Simulation summary

AlBN2 (No. 156), uniaxially strained by -3% along [11-20]
functional: GGA-PBE
computed band gap: 3.90 eV

AlN3ScY (No. 44), uniaxially strained by +1.2% along [001]
functional: r²SCAN
computed band gap: 0.91 eV